Ca on Ga's site with added H near the interface of Al2O3 on GaN(0001), 3.3 Å into the GaN from interface 1, the Ga face, (0001), of GaN against Al2O3 | HSE06 hybrid DFT (remark: one site in one model; shallow levels aren't counted; its depth differs with its charge) | energetically favoured charge state with E_F at the top of the GaN valence band: 2 e | stable defect charge state at E_F = E_C of GaN: 0.00 e
near-interfacial nitrogen vacancy in the SiO2/GaN(1-100) system, depth 4.4 Å in GaN from interface 1, 4 Ga nearest neighbours | TASK (remark: one site in one model; shallow levels aren't counted) | energetically favoured charge state with E_F at the top of the GaN valence band: 1 e | stable defect charge state at E_F = E_C of GaN: -1 e
V_N carrying 2 extra H atoms near the Si3N4 interface with the polar faces of GaN, 1.4 Å into the GaN from its (0001) gallium-face interface with Si3N4 (interface 1) | TASK (remark: one site in one model; shallow levels aren't counted; the passivant doesn't stay bonded at the defect; its depth differs with its charge) | energetically favoured charge state with E_F at the top of the GaN valence band: 3 e | stable defect charge state at E_F = E_C of GaN: -1 e